When NaSn₂Te₃ [Immm] is calculated with PET-OMat-S (machine-learned potential), the Voigt–Reuss–Hill shear modulus is 15.16 GPa, the Hill-averaged Young's modulus is 39.23 GPa, the VRH Poisson's ratio is 0.294, the longitudinal sound velocity vl (polycrystalline) is 3.050 km/s, the S-wave velocity of the polycrystalline material is 1.647 km/s and the Debye temperature derived from elastic moduli is 172.6 K.
When LaPtAu₂ [C2/c] (at 3 GPa) is calculated with r2SCAN, the a-axis lattice constant is 5.295 Å, the cell parameter along the b axis is 13.64 Å, the cell parameter along the c axis is 5.301 Å, the density ρ is 14.31 g/cm^3, the mean nearest-neighbour distance is 2.800 Å and the shortest Pt nearest-neighbour distance is 2.727 Å.
We ran r2SCAN on CrZn [P4/nmm] (parallel spin alignment) and found that its largest atomic spin magnetic moment is 0.000 μB.
We ran SCAN+rVV10 on Y₂PdZnO₆ [R3̄] and found that its computed minimum direct band gap is 2.173 eV.
We ran PBEsol+DMFT on MoInF₆ [Fm3̄m] and found that its maximum long-time d-shell magnetic moment in the paramagnetic phase is 2.884 μB and its largest instantaneous d-shell magnetic moment is 2.973 μB.
We ran r2SCAN on PtCuF₄ [Immm] and found that its volume is 13.2 Å^3/atom.
When LuCu₅ [P6/mmm] is calculated with r2SCAN, the density ρ is 9.602 g/cm^3, the mean nearest-neighbour distance is 2.532 Å, the a-axis lattice constant is 4.943 Å, the cell parameter along the c axis is 4.026 Å and the average distance from the Cu site to its first coordination shell is 2.469 Å.
When A-type diplutonium trioxide (+1.2% strain applied along the [112̄0] axis) is calculated with r2SCAN (remark: doubtful), the DOS near EF (about ±0.2 eV) is 0.832 states/eV per atom and the spin polarization ratio near the Fermi energy is 100 %.